r2SCAN+rVV10 gives HgCdF2 (R-3m) a cell volume per atom of 21.0 Å³ per atom.
r2SCAN predicts that Y3AgZn3 (C2/m, #12) has a cell volume per atom of 22.6 Å³ per atom.